compound	space group	case	method	remark	result
indium gallium zinc oxide (InGaZnO4)	#10	oxygen–indium divacancy, Ga and Zn ordered in rows, charge 0, spin 1/2, on the In site with 6 O at a mean 2.19 Å and the O site with 3 In and 1 Zn at a mean 2.12 Å, about Cs symmetry, nucleus: Ga with 5 O at 1.87 to 2.17 Å, 4.81 Å from the atom with the most spin, mean of 2 alike	PBEsol on HSE06 geometries	-	e²qQ/h for ⁶⁹Ga 7.49 MHz; atomic spin population (Voronoi partitioning) 0.000 electrons
reaction BF(NH3)(g) → B(NH3)(g) + F(g)	-	-	B2GP-PLYP-D3(BJ)//ωB97X-D3(BJ)	not checked against measurements	bond dissociation energy at 0 K 7.24 eV
near-surface H out-diffusion in Cu(111)	-	15.8 H/nm² adlayer (8 per cell), initial state: weakest-bound atom at its most stable site up to 2.15 Å deep, final state: at its most stable surface site, others adsorbed throughout	BEEF-vdW on rescaled rev-vdW-DF2 geometries	not checked against measurements; metastable, as a structure with another adatom moved lies lower	zero-point-exclusive overall barrier height 0.08 eV
amorphous HfO2 with 6.7 OH per nm²	-	reaction O-H* + HfCp(NMe2)3 → O-Hf(C5H5)(NMe2)2* + HNMe2 (HfCp(NMe2)3 = (cyclopentadienyl)tris(dimethylamido)hafnium) at a full inhibitor layer of benzenethiol (bound by PhSH + OH* → C6H5S* + H2O; 4.2 per nm²), less one molecule per cell,, 1.19 nm² cell, gas at 10 Pa	transition-state theory on HSE06-D3(BJ)//r²SCAN+rVV10	not checked against measurements; a surface atom is drawn up, over an unknown barrier; from a constrained structure, not a true saddle; one patch of a glass that a learned potential made; the true top may be higher; with estimated vibrations	lg(r_net / s⁻¹) per site, competing pathways excluded, T = 150 °C -7.7; lg(r_net / s⁻¹) per site, competing pathways excluded, T = 250 °C -7.6; lg(r_net / s⁻¹) per site, competing pathways excluded, T = 350 °C -7.5